Computed values

With r²SCAN, we obtain for monoclinic Rh2Ni2Zr3As4 (space group Pm) a NN Ni–As separation of 2.33 angstrom, a NN Rh–As separation of 2.45 angstrom and a NN Zr–As separation of 2.64 angstrom.
Calculations on Cd3ZnF8 (space group Pm-3m) with r²SCAN yield a NN Zn–F separation of 2.22 angstrom and a NN Cd–F separation of 2.32 angstrom.
Calculations on NiIr2S4 (space group Fd-3m) with r²SCAN yield a NN Ni–S separation of 2.24 angstrom and a NN Ir–S separation of 2.37 angstrom.
With r²SCAN, we obtain for tetragonal AuPdRhNb (space group I-4m2) a NN Nb–Pd separation of 2.79 angstrom, a NN Nb–Rh separation of 2.79 angstrom and a NN Rh–Au separation of 2.79 angstrom.